Calculated properties

Task: estimate the r2SCAN+rVV10 result for ScAlCO (R-3m).
Answer: E_form -1.9 eV per atom

Task: estimate the DFT (r2SCAN) result for Ni6CoFe (Fm-3m, No. 225).
Answer: E_form -0.1 eV per atom

Q: What does r2SCAN+U give for Mo2LiNaO4 (C2/m, No. 12)?
A: The E_form is -2.0 eV per atom.

Task: estimate the r2SCAN+rVV10 result for Ra2AuAs (Fm-3m).
Answer: E_form -1.0 eV per atom

Q: What does DFT (r2SCAN) give for Mn3Te (Pmmn)?
A: The E_form is -0.2 eV per atom.

Q: What does DFT (r2SCAN) give for GeSi4Se4S2 (I-4m2, No. 119)?
A: The E_form is -0.4 eV per atom.

Q: What does DFT (r2SCAN) give for V2HfCaO8 (I-4, No. 82)?
A: The E_form is -3.1 eV per atom.

Q: What does DFT (r2SCAN) give for BaRe2O8 (I-4)?
A: The E_form is -2.2 eV per atom.